Simulation summary

formula & symmetry & system & theory & remark & net magnetic moment of the simulation cell (spin only) [μB] & maximum local spin moment [μB] \\
\hline
Pb$_6$SSe$_3$Te$_2$ & P3m1 & In$_{Pb}$ center (site 6 of 6), 1 out of 18 & PBEsol & doubtful: the moment doesn't fit the electron count, so bands are partly filled on this k-mesh & 0.555 & 0.112 \\